With HSE06 hybrid DFT, we obtain for a near-interface Si dangling bond with three Si neighbours in La:HfO<sub>2</sub>/SiO<sub>2</sub>/Si(001) (depth 0.7 Å in the Si, lower (001) face against SiO<sub>2</sub>, interface 4) (remark: one site in one model; this method failed its lab check) a thermodynamic charge-state transition energy (0/-1) from the top of the silicon valence band of 1.04 eV, a (0/-1) charge transition level below the CBM of Si of 0.08 eV, a thermodynamic charge-state transition energy (0/-1) measured from the valence band top of amorphous HfO<sub>2</sub> of 3.79 eV, a trap depth below the conduction band of amorphous HfO<sub>2</sub>, 0/-1 transition of 1.76 eV, a thermodynamic charge-state transition energy (0/-1) measured from the valence band top of amorphous SiO<sub>2</sub> of 4.74 eV and a trap depth below the conduction band of amorphous SiO<sub>2</sub>, 0/-1 transition of 2.73 eV.
Calculations on the gas-phase reaction SbF2 → SbF + F with ωB97M-V//PBE0-D3(BJ) yield a bond strength as the dissociation enthalpy at T = 298 K of 441.2 kJ/mol, a reaction free energy at 298 K and 1 bar of 408 kJ/mol, a reaction free energy at 500 K and 1 bar of 385 kJ/mol and a reaction free energy at 700 K and 1 bar of 361 kJ/mol.
With PBE0-D3(BJ)//ωB97X-D3(BJ), we obtain for the gas-phase dissociative ionization e⁻ + BMe2(CH2tBu) → BMe2 + CH2tBu⁺ (rearranged) + 2 e⁻ (remark: not checked against measurements) a reaction threshold energy from thermochemistry at 0 K of 10.50 eV.
With r2SCAN+rVV10, we obtain for Pt_6 on clean ZrN(100) (most stable three-dimensional or standing geometry) (remark: the program warned about an electronic state) a r<sub>min</sub>(Pt-Pt) within the cluster of 2.49 Å, a min. distance to a surface nitrogen atom of 2.02 Å, a cluster charge by Bader (QTAIM) partitioning of -3.36 e, a m<sub>s</sub> of the cluster (Hirshfeld, net) of 0.0 μB and an adhesion energy relative to the free cluster frozen in its supported geometry (positive = bound) of 18.75 eV.
With LAK with a full core hole on r2SCAN geometries, we obtain for an O atom (of a hydroxyl; neighbours Zn at 1.98 Å (which has 4 O), In at 2.19 Å (5 O), In at 2.53 Å (6 O); H at 0.970 Å; 0.97 Å from the defect) at interstitial H (charge +1; as a hydroxyl; nearest metals Zn at 2.3 Å, In at 2.6 Å, In at 2.8 Å, Ga at 2.8 Å and Zn at 3.3 Å) in amorphous indium gallium zinc oxide with an atomic ratio of In:Ga:Zn = 1:1:2 (1 eV smearing, energy calibration from the experimental ZnO peak position) (remark: such values missed their lab check; a learned potential made the glass) an O K-edge absorption onset at a cross section of 0.25 Mb of 533.41 eV, a centroid energy of the O K-edge absorption spectrum between 528 and 548 eV of 539.12 eV, an oxygen K-edge absorption peak energy (1st of 3 peaks) of 535.4 eV, an O K-edge photoabsorption peak location (no. 2 of 3) of 538.7 eV and an O K-edge XAS peak energy E<sub>peak</sub> (3rd of 3) of 544.3 eV.
With PBEsol + Boltzmann transport with a constant mean free path, we obtain for NiP [Pbca] (r2SCAN structure, axes a < c < b) (remark: the same calculation in r2SCAN missed its lab check; the mean Hall coefficient's sign depends on the scattering that is assumed) an initial slope dρ_H/dB of the ordinary Hall resistivity for B ∥ a at 295 K (negative if electron-like) of 5.51 ×10⁻¹⁰ m³/C, an ordinary R<sub>H</sub> at 295 K (H ∥ b, low-field limit, negative if electron-like) of -0.509 ×10⁻¹⁰ m³/C, an ordinary part of the weak-field Hall coefficient at 295 K for H//c (R<sub>H</sub> < 0 if electron-like) of -4.25 ×10⁻¹⁰ m³/C and a direction-averaged ordinary low-field Hall coefficient R<sub>H</sub> at 295 K (negative for electrons) of 0.250 ×10⁻¹⁰ m³/C.
Calculations on an N atom (in C16H41HfN4; bonded to 2 C and Hf; N-C 1.45 to 1.46 Å, N-Hf 2.03 Å; one of 2 alike) of reacted Hf(NEt2)4 (turned into C16H41HfN4 (with H from the slab, on O)) on α-cristobalite SiO<sub>2</sub>(101) surface with 4.9 single silanol groups per nm² (adsorption density 0.61 nm⁻²) with PBEsol ΔSCF on r2SCAN+rVV10 geometries (remark: not checked against measurements; other products may be lower) yield a core-level N 1s binding-energy shift (relative to N bonded to 2 C and Hf in gaseous Hf(NEt2)4) of -0.16 eV.
With HISS, we obtain for O vacancy with added F near the amorphous HfO<sub>2</sub>/amorphous In<sub>2</sub>O<sub>3</sub> interface (0.6 Å from interface 1 on the amorphous In<sub>2</sub>O<sub>3</sub> side) (remark: one site in one model; a lower structure may be missing; not checked against measurements) a passivation reaction energy referenced to F<sub>2</sub> molecules, with the Fermi level at mid-gap of amorphous In<sub>2</sub>O<sub>3</sub> (negative = exothermic) of -3.05 eV and an energy of reaction for passivation from HF with 1/2 H<sub>2</sub> given off, Fermi energy at midgap of amorphous In<sub>2</sub>O<sub>3</sub> (negative = exothermic) of -0.01 eV.
With r2SCAN+rVV10, we obtain for the etch step (*Si)2(*SiH)SiCl + HF(g) → (*Si)2SiClF + *SiH2 (HF breaking the Si-Si dimer bond) on Si(100)(2×1) with two H atoms per dimer (one on each Si) (1.18 nm² slab model) a zero-point energy term ΔZPE in the reaction barrier from the adsorbed state of -0.12 eV, a ΔE<sub>ZPE</sub> of the transition state vs. separated reactants of -0.06 eV, a ΔZPE_ads (before reaction) of 0.06 eV and a ZPE correction to the reaction energy (separated reactants → product) of 0.04 eV.
Calculations on the reaction P2* → 2 P* on Si-terminated CoSi2(111) with RPBE//rev-vdW-DF2 (remark: the saddle has no imaginary mode on a rigid slab) yield an activation barrier relative to the adsorbed reactant of 0.39 eV.
Calculations on the gas-phase dissociative electron attachment e⁻ + ZnEt(OMe) → ZnEt⁻ + OCH3 with PBE0-D3(BJ)//ωB97X-D3(BJ) (remark: not checked against measurements) yield a reaction threshold energy from thermochemistry at 0 K of 2.73 eV.
Calculations on the gas-phase dissociative ionization e⁻ + InCp → In + Cp⁺ + 2 e⁻ with CCSD(T)//ωB97X-D3(BJ) (remark: not checked against measurements) yield a reaction threshold energy from thermochemistry at 0 K of 11.63 eV.
Calculations on the gas-phase reaction MoO2Br2 + cyclo[CH2SiH2CH2SiH2] → MoO2(CH2SiH2CH2SiH2Br)Br (second reactant: a molecular model of a carbosilane ring of two Si; surface modeled: a low-k organosilicate) with r2SCAN-D4//ωB97X-D3(BJ) (remark: not checked against measurements) yield an activation enthalpy ΔH‡ at 298 K for the singlet pathway from isolated reactants of 128.4 kJ/mol.
Calculations on gaseous TiF4(NH3) (name: amminetetrafluorotitanium) with ωB97M-V without VV10//ωB97X-D3(BJ) (remark: not checked against measurements) yield an electronic contribution to the mean static polarizability of 6.89 Å^3.
Calculations on SiI2OC(CH3)(CHC(CH3)(O)) adsorbed on Ru/Si-terminated CsCl-type RuSi(110) with rev-vdW-DF2 yield an O–Si bond distance in the adsorbate of 1.70 Å and a longest silicon-iodine bond length in the adsorbate of 2.64 Å.
Calculations on an In atom (with a share of the trapped electrons; neighbours O at 2.08, 2.16 and 2.22 Å; nearest metal In at 2.86 Å; 2.65 Å from the defect) at interstitial H (charge -1; as a hydroxyl; nearest metals Zn at 2.4 Å, In at 2.6 Å, In at 3.0 Å, Ga at 3.2 Å and Ga at 3.2 Å) in low-density amorphous InGaZnO<sub>4</sub> (5.24 g/cm³) with LAK on r2SCAN geometries (remark: such values missed their lab check, which had only other elements; a learned potential made the glass; metals trap two of the electrons, and in HSE06 such forms are almost never as stable as charge +1; includes a lasting rearrangement of the glass) yield a C_Q(¹¹⁵In) of -379 MHz and an EFG asymmetry parameter η of 0.54.